When m-ZrO2(-111), clean before modification, with 5.3 O nm⁻² converted to 2 Br each (1.33 nm² cell) is calculated with rev-vdW-DF2//r2SCAN+rVV10 (remark: a rebuilt layer, which a real surface needn't reach), the change in vacuum level on surface modification, aligned to the potential in the slab interior is 1.71 eV.
When (0001)-oriented α-quartz SiO2 taken from a bare surface of siloxane bridges to a loading of 2.8 adsorbed HF per nm² (1.44 nm² cell) is calculated with RPBE//r2SCAN+rVV10 (remark: a rebuilt layer, which a real surface needn't reach), the change in vacuum level on surface modification, aligned to the potential in the slab interior is 0.12 eV.
When Si(100) slab with HCl uptake of 6.8 molecules per square nanometre, built from the bare p(2×2) surface with buckled dimers (1.18 nm² cell) is calculated with r2SCAN+rVV10 (remark: a rebuilt layer, which a real surface needn't reach; this method missed its lab check on level shifts), the change in vacuum level on surface modification, aligned to the potential in the slab interior is 0.37 eV.
When MgO(111) pre-fluorinated to 13.1 bridging F/nm², with 1.1 O/nm² subsequently replaced at 2 F per O (0.92 nm² cell) is calculated with r2SCAN+rVV10 (remark: a rebuilt layer, which a real surface needn't reach), the change in vacuum level on surface modification, aligned to the potential in the slab interior is 1.22 eV.
We ran r2SCAN+rVV10 on hydroxylated wurtzite ZnO(0001) bearing 5.6 μ-OH per nm², after Br replaced 1.8 OH per nm² (1.08 nm² cell) (remark: a rebuilt layer, which a real surface needn't reach; the polar slab has an unscreened field) and found that its change in vacuum level on surface modification, aligned to the potential in the slab interior is 1.47 eV.
We ran HSE06//r2SCAN+rVV10 on hydroxylated α-Al2O3(0001) (15.3 μ-OH nm⁻²) after Cl-for-OH substitution at 10.2 nm⁻² (1.37 nm² cell) (remark: a rebuilt layer, which a real surface needn't reach) and found that its change in vacuum level on surface modification, aligned to the potential in the slab interior is 3.20 eV.
We ran RPBE//r2SCAN+rVV10 on initially clean InP(110) after adsorption of 16.3 H atoms per nm² (1.47 nm² cell) (remark: a rebuilt layer, which a real surface needn't reach; r2SCAN+rVV10 missed its lab check on level shifts) and found that its change in vacuum level on surface modification, aligned to the potential in the slab interior is -1.06 eV.
When HCl/hydroxylated β-Ga2O3(010) (HCl coverage 1.5 nm⁻², initial terminal OH 5.8 nm⁻², initial bridging OH 5.8 nm⁻²) (1.37 nm² cell) is calculated with HSE06//r2SCAN+rVV10, the change in vacuum level on surface modification, aligned to the potential in the slab interior is 0.14 eV.
When the reconstructed fluorinated rutile TiO2(110) surface with terminal and bridging F, after adsorption of 0.9 HF/nm² (1.15 nm² cell) is calculated with rev-vdW-DF2//r2SCAN+rVV10 (remark: sensitive to the slab's thickness), the change in vacuum level on surface modification, aligned to the potential in the slab interior is -0.06 eV.
When initially clean bixbyite In2O3(111) after adsorption of 0.6 HCl/nm² (1.78 nm² cell) is calculated with r2SCAN+rVV10, the change in vacuum level on surface modification, aligned to the potential in the slab interior is -0.03 eV.
When amorphous HfO2 with 7.5 HCl nm⁻² adsorbed on the clean surface (1.20 nm² cell) is calculated with HSE06//r2SCAN+rVV10 (remark: a rebuilt layer, which a real surface needn't reach; one patch of a glass that a learned potential made), the change in vacuum level on surface modification, aligned to the potential in the slab interior is -0.29 eV.
We ran RPBE//r2SCAN+rVV10 on Si0.5Ge0.5(100)-(2×1), with one H on each dimer atom, after replacing 0.8 H per nm² by F (1.23 nm² cell) (remark: one random arrangement of the alloy; r2SCAN+rVV10 missed its lab check on level shifts) and found that its change in vacuum level on surface modification, aligned to the potential in the slab interior is 0.16 eV.
When F/NH-terminated β-Si3N4(0001) (6.0 F/nm², 6.0 NH/nm²) after adsorption of 1.3 HF/nm² (1.50 nm² cell) is calculated with HSE06//r2SCAN+rVV10 (remark: a rebuilt layer, which a real surface needn't reach), the change in vacuum level on surface modification, aligned to the potential in the slab interior is 0.08 eV.
When a slab of AlN(0001) passivated with NH2 on ¾ of its uppermost Al atoms and NH3 on the remaining ¼, after one-for-one replacement of NH2 by F to a coverage of 9.0 F/nm² (1.00 nm² cell) is calculated with r2SCAN+rVV10 (remark: the polar slab has an unscreened field), the change in vacuum level on surface modification, aligned to the potential in the slab interior is 1.78 eV.
We ran RPBE//r2SCAN+rVV10 on an initially bare α-MoO3(010) slab carrying 0.8 adsorbed HF per nm² (1.29 nm² cell) (remark: the slab may be too thin) and found that its change in vacuum level on surface modification, aligned to the potential in the slab interior is -0.02 eV.
We ran r2SCAN+rVV10 on initially bare GaN(10-10), after adsorbing 6.1 F per nm² (0.99 nm² cell) (remark: a rebuilt layer, which a real surface needn't reach) and found that its change in vacuum level on surface modification, aligned to the potential in the slab interior is 1.76 eV.
When Ge(100)-p(2×2) + 3.1 O/nm², adsorbed on the bare buckled-dimer surface (1.28 nm² cell) is calculated with rev-vdW-DF2//r2SCAN+rVV10 (remark: a rebuilt layer, which a real surface needn't reach; r2SCAN+rVV10 missed its lab check on level shifts), the change in vacuum level on surface modification, aligned to the potential in the slab interior is 0.06 eV.